| compound | symmetry | theory | density [g/cm³] | energy above competing phases [meV/atom] | cohesive energy [eV/atom] |
|---|---|---|---|---|---|
| BeAlB$_{3}$O$_{7}$ | P$\bar{4}$3m, no. 215 | DFT-r2SCAN | 3.10 | -26 | 6.66 |
| InAlO3 | C2/m | DFT-r2SCAN | 5.35 | 37 | 5.45 |